Simulation summary

We ran r2SCAN+rVV10 on Tl3BO3 [P6_3/m] and found that its formation energy is -1.5 eV per atom. When VO2 [Pbca] is calculated with r2SCAN, the formation energy is -2.6 eV per atom. Measurements on V2O4 (lenoblite) find a formation enthalpy of -1435 kJ/mol (298 K).